Computed values

single C atom on free-standing graphene, V6 vacancy (one missing hexagon), where it comes down on the surface by RPBE-D3(0) on r2SCAN+rVV10 geometries → total m_spin 1.99 Bohr magnetons, largest absolute site moment pointing against the main moment, in its PAW sphere 0.51 Bohr magnetons, μ_max (PAW sphere) 0.73 Bohr magnetons
one H2 molecule on pristine freestanding 1L 1H-WS2, dissociatively chemisorbed by r2SCAN+rVV10 (remark: bonds of the sheet break open; one such state, which may not be the lowest) → total m_spin 0.00 Bohr magnetons